First-principles data

At the r2SCAN+rVV10 level, an unsupported 8-cation-layer HfO2 (100) slab cleaved from the tetragonal P42/nmc phase (hkl in the 3.6 × 3.6 × 5.2 Å cell setting, O → 2 Cl substitution at a coverage of 1 per 37 Å² on each surface) (remark: the same calculation in HSE06 missed its lab check; it may have no barrier to the lower form; only metastable; the k-mesh can miss a band edge) shows a bulk-referenced ionization potential (average of the two surfaces) of 9.17 eV. According to r2SCAN+rVV10, an unsupported 6-cation-layer Hf0.5Zr0.5O2 (110) slab cleaved from the tetragonal P42/nmc phase (indexed with a = 3.6 Å, b = 3.6 Å, c = 5.2 Å, alternating Hf/Zr layers, coverage of 2 HCl per 26 Å² surface cell on each side) (remark: not checked against measurements; it may have no barrier to the lower form; sensitive to the arrangement of H; only metastable; the k-mesh can miss a band edge) has a VBM depth below the mean vacuum level of the two faces of 8.09 eV, an electron affinity χ (two-surface average) of 4.12 eV and a computed E_g (counting any surface states) of 3.98 eV. According to one-shot HSE06 on r2SCAN+rVV10 orbitals and geometries, a free-standing (111) film of 5 cation layers cut from monoclinic (P21/c) ZrO2 (with 2 × (O replaced by 2 F) on each face per 49 Å² cell) (remark: this method missed its lab check; the k-mesh can miss a band edge) has a bulk-referenced ionization potential (average of the two surfaces) of 9.19 eV.